Calculated properties

According to LAK with a full core hole on r²SCAN geometries, an O atom (neighbours Ga at 1.92 Å (which has 4 O), Ga at 1.94 Å (4 O), Zn at 1.99 Å (5 O), In at 2.28 Å (6 O); 2.47 Å from the defect) at an O vacancy (charge +2; the missing O was bonded to 2 In and 1 Ga; nearest metals Ga at 2.4 Å, In at 2.5 Å, In at 2.5 Å, Ga at 3.0 Å and Zn at 3.1 Å) in non-crystalline InGaZnO4 (broadening width 1 eV, energies corrected to reproduce the experimental peak in ZnO) (remark: not checked against measurements; a learned potential made the glass) has a cross section at the 1st of 3 maxima in the O K-edge NEXAFS spectrum of 1.49 Mb, an O K-edge XANES peak height (absolute cross section, 2nd of 3 peaks) of 0.63 Mb and an O K-edge XAS peak height (absolute cross section, 3rd of 3 peaks) of 0.45 Mb.